Relaxed structures from a DFT study of the aqueous cleavage of the Si-Ge bond of Si(GeH3)2(OH)-GeH3 (a cluster model of SiGe) by HF2⁻ with NH4⁺; 3 further explicit waters, its parts already together

They can include metastable forms and fragments. Learned potentials proposed many of the starting structures.

The reactants' complex (2 F, 3 Ge, 21 H, 1 N, 4 O and 1 Si atoms, singlet), relaxed in B3LYP-D4 in a continuum of water:
32
pbc="F F F"
O -0.097 -0.914 1.085
Si 0.046 0.561 1.865
Ge 2.386 1.052 1.919
Ge -0.834 0.419 4.092
Ge -1.105 2.306 0.681
F -2.168 -1.546 -2.138
F -2.436 -1.638 0.137
N 1.61 -1.549 -1.089
O -0.078 -3.085 -2.784
O -1.209 0.846 -2.862
O 1.435 1.055 -2.168
H -0.887 -2.544 -2.615
H 2.943 1.243 0.492
H 3.187 -0.08 2.599
H 2.627 2.356 2.708
H -0.127 -0.687 4.906
H -2.346 0.1 4.076
H -0.639 1.759 4.833
H -1.462 3.453 1.652
H -2.417 1.786 0.055
H -0.243 2.904 -0.452
H -2.323 -1.597 -0.943
H 1.094 -2.183 -1.739
H 1.059 -1.442 -0.212
H 2.54 -1.924 -0.884
H -0.995 -1.197 0.776
H 1.683 -0.602 -1.525
H 0.104 -2.977 -3.73
H -1.714 1.499 -2.353
H -1.579 -0.026 -2.586
H 1.47 1.635 -1.391
H 0.475 1.015 -2.408

The products' complex (2 F, 3 Ge, 21 H, 1 N, 4 O and 1 Si atoms, singlet), relaxed in B3LYP-D4 in a continuum of water:
32
pbc="F F F"
O 0.375 0.849 0.402
Si -1.011 1.654 0.723
Ge -2.789 0.235 1.487
Ge -1.519 3.026 -1.174
Ge -0.374 -0.866 -2.668
F -0.706 2.682 1.971
F 1.1 -1.291 1.507
N 3.128 -1.37 -0.23
O -0.809 -2.939 0.653
O 0.427 -0.516 3.963
O 2.524 1.219 -1.259
H 0.107 0.551 -3.023
H -3.184 -0.776 0.395
H -2.393 -0.544 2.758
H -4.023 1.102 1.816
H -2.341 2.227 -2.202
H -0.222 3.514 -1.851
H -2.345 4.255 -0.741
H -0.858 -1.572 -3.949
H 0.786 -1.669 -2.057
H -1.534 -0.783 -1.665
H 0.633 -0.009 0.875
H 3.036 -0.441 -0.703
H 2.373 -1.435 0.502
H 4.054 -1.454 0.202
H 3.009 -2.118 -0.921
H -0.102 -2.327 0.97
H -1.404 -2.371 0.14
H 0.687 -0.826 3.062
H -0.528 -0.371 3.897
H 2.203 1.159 -2.172
H 1.704 1.207 -0.711

An intermediate (2 F, 3 Ge, 21 H, 1 N, 4 O and 1 Si atoms, singlet), relaxed in B3LYP-D4 in a continuum of water:
32
pbc="F F F"
O -0.096 0.015 -1.32
Si -1.37 0.34 -0.243
Ge -3.302 1.617 -0.911
Ge -1.264 -0.6 1.969
Ge -0.298 2.512 0.651
F -2.151 -1.149 -0.871
F 2.721 -2.48 0.169
N 2.758 0.135 0.966
O 2.232 1.523 -1.472
O -1.291 -3.655 -0.481
O 0.936 -2.441 -1.363
H 0.662 0.64 -1.353
H -2.905 2.874 -1.728
H -4.355 0.855 -1.759
H -4.049 2.151 0.338
H 0.206 -0.926 2.345
H -1.748 0.418 3.032
H -2.067 -1.906 2.207
H 0.883 2.394 1.678
H 0.289 3.52 -0.4
H -1.312 3.412 1.437
H 0.56 -1.512 -1.381
H 2.644 0.702 0.099
H 2.793 -0.879 0.716
H 3.619 0.409 1.451
H 1.956 0.306 1.583
H 2.779 1.342 -2.253
H 2.113 2.487 -1.453
H -1.732 -2.777 -0.549
H -1.269 -3.849 0.469
H 1.872 -2.475 -0.55
H 0.187 -3.005 -1.023

An intermediate (2 F, 3 Ge, 21 H, 1 N, 4 O and 1 Si atoms, singlet), relaxed in B3LYP-D4 in a continuum of water:
32
pbc="F F F"
O -0.879 -0.475 -1.06
Si 0.273 -0.955 -2.129
Ge 0.971 -3.162 -1.51
Ge 2.02 0.668 -2.384
Ge -2.105 2.534 -0.872
F -0.447 -1.074 -3.602
F 0.223 -2.547 2.33
N 0.727 1.486 1.326
O -1.629 -1.408 1.36
O 2.203 -0.877 1.5
O -1.887 1.086 2.445
H -1.216 0.492 -1.064
H 2.187 -3.094 -0.566
H 1.379 -3.958 -2.766
H -0.171 -3.91 -0.794
H 1.449 2.045 -2.778
H 2.793 0.817 -1.059
H 3.011 0.213 -3.475
H -1.306 3.892 -0.626
H -2.989 2.659 0.466
H -3.214 3.169 -1.824
H -2.209 1.28 3.34
H -0.155 1.366 1.865
H -0.603 -2.043 1.909
H 1.271 2.261 1.719
H 0.478 1.708 0.354
H -1.78 -0.551 1.832
H -1.366 -1.138 0.442
H 2.529 -1.187 0.641
H 1.553 -1.556 1.784
H -2.405 1.658 1.843
H 1.293 0.601 1.353
